Formula; Symmetry; Case; Method; Remark; Result
reaction MoH2Cp2* → MoH2(Cp)* + (Cp)* on Mo(110) precovered with 11.4 O per nm²; -; slab cell with a surface area of 1.75 nm²; harmonic transition-state theory on RPBE//rev-vdW-DF2; "the layer has a lower arrangement that the search missed; the barrier may be far too high, as the path may not begin at the reactant's lowest pose; may be too fast, as any rise to the separated fragments isn't counted; the reactant is unbound in this method, so this means little"; "log10 of the forward rate constant in s⁻¹ (200 °C) -8.9; log10 of the forward rate constant in s⁻¹ (300 °C) -4.9; log10 of the forward rate constant in s⁻¹ (400 °C) -2.1"
AlN (aluminum nitride); P63mc; WZ, [10-11] tension, other σij = 0; r²SCAN; -; "distance between the Al-N neighbours that the load stretches most (at 0% tensile strain) 1.887 Å; distance between the Al-N neighbours that the load stretches most (at 1% tensile strain) 1.895 Å; distance between the Al-N neighbours that the load stretches most (at 2.5% tensile strain) 1.907 Å; distance between the Al-N neighbours that the load stretches most (at 5% tensile strain) 1.931 Å; distance between the Al-N neighbours that the load stretches most (at 7.5% tensile strain) 1.959 Å; distance between the Al-N neighbours that the load stretches most (at 10% tensile strain) 1.992 Å"
beta-silicon nitride; -; rhodium at the silicon position, net spin moment: 0 μB for charge -3, 1 μB for charge -4; HSE; "one charge is never the lowest (negative U); the spin is unsure; an unsure charge correction"; "transition level above valence band (-3/-4) 4.68 eV; transition level below conduction band (-3/-4) 1.09 eV"
alpha-quartz SiO2; P3221; F on O's site next to F on O's site, charge +1, spin 1/2, about C1 symmetry, nucleus: O with 2 Si at 1.58 to 1.64 Å, 3.38 Å from the atom with the most spin; HSE; this charge is never the stable one; net p spin on the atom (in its PAW sphere) 0.024 electrons
aqueous conversion of [WO(C2O4)(OH)2(H2O)] (distorted octahedral, singlet, ligand bound by 2 carboxyl O) to [WO(C2O4)(OH)2] (square pyramidal, singlet, ligand bound by 2 carboxyl O); -; "balanced by liquid water; ligand, in any protonation state: oxalate"; r2SCAN-D4/SMD//B3LYP-D4 with no outer waters; not checked against measurements; standard Gibbs energy change at 25 °C 24.7 kJ/mol
Ni on the Al site at the (101)[010] symmetric tilt grain boundary of θ-CuAl2; -; 1.08 at/nm² of solute; r2SCAN + Landauer transport; "this method missed its lab check on pure metals' clean boundaries; a lower structure of the clean boundary exists; may not be converged"; "specific resistance added to the clean boundary's -0.029 fΩ m²; specific resistance 0.640 fΩ m²; mean electron reflection probability 38.5 %; Landauer conductance per area 0.6009 ×10¹⁵ S/m²"
gaseous W(CO)5(PH3); -; name: pentacarbonyl(phosphine)tungsten; binary-encounter-Bethe (BEB) theory on Hartree-Fock orbitals with an ωB97M-V threshold; "not checked against measurements; its ionization threshold is unsure; Hartree-Fock's electronic state may differ from DFT's"; "electron-impact ionization rate coefficient (Maxwellian electrons, kT = 2 eV) 1.3e-15 m³/s; electron-impact ionization rate coefficient (Maxwellian electrons, kT = 3 eV) 6.9e-15 m³/s; electron-impact ionization rate coefficient (Maxwellian electrons, kT = 5 eV) 3.4e-14 m³/s; electron-impact ionization rate coefficient (Maxwellian electrons, kT = 10 eV) 1.5e-13 m³/s"
an isolated pair of neutral Sr and Cs atoms; -; lowest electronic state found, classical scattering by the repulsive part of the potential, Cs striking Sr at rest, by laboratory energy; scalar-relativistic r2SCAN; not checked against measurements; "nuclear stopping cross section (at 252 eV) 745 eV Å²; nuclear stopping cross section (at 755 eV) 1320 eV Å²; nuclear stopping cross section (at 2517 eV) 2300 eV Å²; nuclear stopping cross section (at 7551 eV) 3650 eV Å²"